First-principles data

| Compound | Functional | Remark | Surface-diffusion hop rate per path, lowest-barrier direction, 25 °C [s⁻¹] | Surface-diffusion hop rate per path, lowest-barrier direction, 100 °C [s⁻¹] | Surface-diffusion hop rate per path, lowest-barrier direction, 250 °C [s⁻¹] | Surface-diffusion hop rate per path, lowest-barrier direction, 400 °C [s⁻¹] |
|---|---|---|---|---|---|---|
| individual Cu ad-atom on Cu(100) whose topmost layer has one in four atoms replaced by Ru | transition-state theory on r2SCAN+rVV10 with PBEsol's prefactor | not checked against measurements; the slab's magnetism may be an artefact; the added element's arrangement is assumed | 500 | 47000 | 8.5e+06 | 1.5e+08 |
| isolated copper adatom on a two-layer pseudomorphic copper film on the (0001) surface of ruthenium | transition-state theory on r2SCAN+rVV10 | not checked against measurements; the added element's arrangement is assumed; only a scale, as the barrier is under 3 kT | 5.6e+11 | 7.4e+11 | 1e+12 | 1.2e+12 |
| Mo/Co(0001) (single adatom, 1.5% biaxial compression) | transition-state theory on RPBE | not checked against measurements | 3.4e+07 | 3.4e+08 | 4.6e+09 | 2e+10 |
| a single Mo adatom on W(110) with Ta in a quarter of its top layer | transition-state theory on RPBE with r2SCAN+rVV10's prefactor | not checked against measurements; the added element's arrangement is assumed | 1.1e-10 | 3.4e-06 | 0.47 | 330 |
| isolated B adatom on Mo(110) | transition-state theory on RPBE with r2SCAN+rVV10's prefactor | the same calculation in r2SCAN+rVV10 missed its lab check on barriers | 0.00047 | 0.85 | 4400 | 510000 |
| individual Rh ad-atom on Rh(111) whose topmost layer has one in four atoms replaced by Au | transition-state theory on RPBE with PBEsol's prefactor | not checked against measurements; functionals disagree on its spin; the added element's arrangement is assumed | 13 | 2200 | 820000 | 2.2e+07 |
| individual Ir ad-atom on Ir(111) whose topmost layer has one in four atoms replaced by Ta | transition-state theory on RPBE with r2SCAN+rVV10's prefactor | not checked against measurements; the added element's arrangement is assumed | 47 | 6800 | 2e+06 | 4.6e+07 |
| a single W adatom on Ta(110) with Si in a quarter of its top layer | transition-state theory on PBEsol with r2SCAN+rVV10's prefactor | not checked against measurements; the adatom is metastable, as it's lower once it enters or rearranges the surface; the added element's arrangement is assumed | 2.1e-19 | 4.1e-13 | 6e-06 | 0.057 |